HfSiO$_{4}$ (hafnium(IV) silicate) (P$\bar{6}$m2, No. 187), +1% biaxial strain in the (10-10) plane by r2SCAN => strain energy per atom 1.688 meV per atom, mean in-plane normal stress in the tension-positive convention 1.192 GPa
BaPbHf$_{2}$O$_{6}$ (P4/mmm, No. 123), -1.5% biaxial strain in the (001) plane by MACE-MPA-0 (machine-learned potential) => strain energy per atom 7.569 meV per atom, mean in-plane normal stress in the tension-positive convention -5.695 GPa
AlYO$_{3}$ (P3m1, No. 156), -1% biaxial strain in the (0001) plane by PET-OMat-S (machine-learned potential) => strain energy per atom 2.414 meV per atom, mean in-plane normal stress in the tension-positive convention -3.132 GPa
Ni$_{2}$Al$_{5}$ (I4/mmm, No. 139), +1.2% uniaxial strain along [110] by PBE (remark: doubtful) => strain energy per atom 0.755 meV per atom
GeSi2 (P-3m1), +2.4% uniaxial strain along [1-100], other dimensions held by Tersoff (force field) => strain energy per atom 6.296 meV per atom, stress along the uniaxial loading direction (positive for tension) 3.972 GPa
ordered InP$_{0.2}$As$_{0.8}$ (Cm, No. 8), -3% biaxial strain in the (001) plane by PET-OMat-S (machine-learned potential) => strain energy per atom 14.58 meV per atom, mean in-plane normal stress in the tension-positive convention -2.727 GPa
ordered CdS$_{0.75}$Se$_{0.25}$ (Pmm2, No. 25), +1.6% biaxial strain in the (001) plane by Stillinger-Weber (force field) => strain energy per atom 4.429 meV per atom, mean in-plane normal stress in the tension-positive convention 1.694 GPa
Be$_{5}$Hf (P6/mmm, No. 191), +4.5% shear strain between [1-100] and [0001] by MACE-MPA-0 (machine-learned potential) => strain energy per atom 8.900 meV per atom, shear stress component 6.262 GPa
YInAl2O6 (R32), -1% biaxial strain in the (0001) plane by PBE => strain energy per atom 3.228 meV per atom, mean in-plane normal stress in the tension-positive convention -4.855 GPa
MgZn$_{5}$O$_{6}$ (P31m, No. 157), +2% biaxial strain in the (10-10) plane by PBE => strain energy per atom 5.518 meV per atom, mean in-plane normal stress in the tension-positive convention 3.751 GPa
Ba2LaCu2TlO7 (Pmm2), +1% uniaxial strain along [001] by r2SCAN => strain energy per atom 0.554 meV per atom, stress along the uniaxial loading direction (positive for tension) 1.262 GPa
CoAuSe$_{4}$ (P2$_{1}$/c, No. 14), +1% biaxial strain in the (001) plane by PET-MAD-S 1.6 (machine-learned potential) => strain energy per atom 1.770 meV per atom, mean in-plane normal stress in the tension-positive convention 1.433 GPa